Calculated properties

CeNi2Sn2 (I4/mmm, tetragonal) / r2SCAN meta-GGA / mean Bader charge (Ce) 1.53 e / mean Bader charge (Ni) -0.49 e / mean Bader charge (Sn) -0.27 e
Cs2Pd2UTe4 (C2/m, monoclinic) / r2SCAN+rVV10 / sizes of spin moments (with spin-orbit coupling, U) 1.86 μB
WNi4Pt (F-43m, cubic) / r2SCAN meta-GGA / states at Fermi level with spin-orbit coupling 0.69 per eV per atom / cohesive energy with spin-orbit coupling 5.27 eV/atom
Ta4CuGe (I422) / r2SCAN meta-GGA / states at the Fermi level per eV per atom of its element (Ta 5d) 0.63 / states at the Fermi level per eV per atom of its element (Cu 3d) 0.17 / states at the Fermi level per eV per atom of its element (Ge 4s) 0.007 / states at the Fermi level per eV per atom of its element (Ge 4p) 0.066
LaRhTiO6 (C2) / r2SCAN meta-GGA / electron density of states mass 9.3 m_e / effective density of conduction states at 300 K 7.2e+20 per cm³ / distance to the next conduction band of its spin 0.00 eV / distance to the conduction bottom of the other spin 1.92 eV / hole mass 6.4 m_e / hole density of states mass 7.0 m_e
Sr2Pd4CuAs3 (P-4m2, tetragonal) / r2SCAN meta-GGA / colour CIELAB (L*) 75 / colour CIELAB (a*) 1 / colour CIELAB (b*) 5 / colour CIELAB (C*) 5
NaSeO2Cl (P21/m) / r2SCAN meta-GGA / mean Bader basin volume (Na) 8.8 Å³ / mean Bader basin volume (Se) 13.7 Å³ / mean Bader basin volume (Cl) 33.0 Å³ / mean Bader basin volume (O) 14.7 Å³
Sc2MgNi2 (P4/mbm, tetragonal) / r2SCAN meta-GGA / reflectance (450 nm) 54 % / reflectance (550 nm) 53 % / reflectance (633 nm) 59 % / reflectance (650 nm) 60 %
SrAl2Si2 (P-3m1, trigonal) / r2SCAN meta-GGA / mean Bader charge (Sr) 1.38 e / mean Bader charge (Al) 1.82 e / mean Bader charge (Si) -2.51 e
CuIn5Se4S4 (P-42m, tetragonal) / r2SCAN+rVV10 / bulk modulus 39 GPa
Mg2ScO2(PO4) (C2/c) / r2SCAN shifted to the HSE06 gap / onset of direct absorption at 1 per μm 6.64 eV / calculated onset above band gap 0.14 eV / onset of direct absorption at 10 per μm 6.82 eV / direct absorption at 589 nm 0.00 per μm / efficiency of an ideal solar cell 0.5 μm thick by direct absorption 0.0 %
PdPt3Ag2 (P-3m1, trigonal) / r2SCAN meta-GGA / colour CIELAB (L*) 85 / colour CIELAB (a*) 2 / colour CIELAB (b*) 6 / colour CIELAB (C*) 6